{"compound": "alpha-Ge3N4", "system": "ε_biax = -1.5% in the (11-20) plane", "method": "PBEsol", "remark": "doubtful", "strain energy [meV/atom]": 5.943}
{"compound": "MnVNP", "space_group": "Cc", "system": "-0.8% biaxial strain in the (001) plane", "method": "MACE-MPA-0 (machine-learned potential)", "strain energy [meV/atom]": 0.674, "mean biaxial stress (tension positive) [GPa]": -1.166}
{"compound": "Pt3 S2 Se3 Te1", "system": "atomically thin sheet, strained -1% along both in-plane axes", "method": "GFN1-xTB (tight binding)", "strain energy [meV/atom]": 1.615, "mean in-plane 2D stress (positive = tensile) [N/m]": -0.656}
{"compound": "As6 Ga7 Sb1", "space_group": "I-4m2", "system": "(001)-plane biaxial strain: +1.6%, cell clamped out of plane", "method": "GFN1-xTB (tight binding)", "strain energy [meV/atom]": 4.743, "mean biaxial stress (tension positive) [GPa]": 1.837}
{"compound": "ZrPCl", "space_group": "P3m1", "system": "-2.4% biaxial strain in the (0001) plane", "method": "LDA", "strain energy [meV/atom]": 11.02, "mean biaxial stress (tension positive) [GPa]": -3.481}
{"compound": "Ag3 Cu3 Sn2", "space_group": "Pmm2", "system": "(001)-plane biaxial strain: +2%, cell clamped out of plane", "method": "PBEsol", "remark": "doubtful", "strain energy [meV/atom]": 8.492}
{"compound": "cubic BaZrO3", "space_group": "Pm-3m", "system": "[111] axis strained uniaxially by +2%", "method": "MACE-MPA-0 (machine-learned potential)", "strain energy [meV/atom]": 3.634, "σ_uniaxial (tensile > 0) [GPa]": 3.757}
{"compound": "wurtzite GaN", "space_group": "P63mc", "system": "+3% shear strain between [1-100] and [0001]", "method": "PBE", "strain energy [meV/atom]": 2.994, "shear stress τ [GPa]": 2.684}
{"compound": "B20 CoSi", "space_group": "P2_13", "system": "(001)-plane biaxial strain: -4.5%, cell clamped out of plane", "method": "GFN1-xTB (tight binding)", "strain energy [meV/atom]": 79.18, "mean biaxial stress (tension positive) [GPa]": -28.24}
{"compound": "CsCl-type AgLa", "space_group": "Pm-3m", "system": "+2% biaxial strain in the (001) plane", "method": "PET-MAD-S 1.6 (machine-learned potential)", "strain energy [meV/atom]": 0.616, "mean biaxial stress (tension positive) [GPa]": 0.198}
{"compound": "Mo1 Si6 V1 Zr1", "space_group": "P2", "system": "(001)-plane biaxial strain: +1.6%, cell clamped out of plane", "method": "PET-MAD-S 1.6 (machine-learned potential)", "strain energy [meV/atom]": 8.937, "mean biaxial stress (tension positive) [GPa]": 6.184}
{"compound": "In3GaTe2Se2", "space_group": "P3m1", "system": "+2.4% biaxial strain in the (0001) plane", "method": "LDA", "strain energy [meV/atom]": 7.880, "mean biaxial stress (tension positive) [GPa]": 1.675}
{"compound": "As1 Ga2 N1", "space_group": "R3m", "system": "[11-20]–[0001] shear strain: +1.5%", "method": "MACE-MPA-0 (machine-learned potential)", "strain energy [meV/atom]": 0.386, "shear stress τ [GPa]": 0.475}
{"compound": "Al3 As5 In2", "space_group": "C2", "system": "ε_biax = -2% in the (001) plane", "method": "SevenNet-l3i5+D3(BJ) (machine-learned potential)", "strain energy [meV/atom]": 5.980, "mean biaxial stress (tension positive) [GPa]": -1.898}
{"compound": "TiO2", "space_group": "P3221", "system": "+1.2% biaxial strain in the (11-20) plane", "method": "Buckingham (force field)", "strain energy [meV/atom]": 1.169, "mean biaxial stress (tension positive) [GPa]": 0.745}
{"compound": "ReNbS2Te2", "system": "sheet, +3.6% biaxial strain in its plane", "method": "PBE", "strain energy [meV/atom]": 30.66, "mean in-plane 2D stress (positive = tensile) [N/m]": 3.816}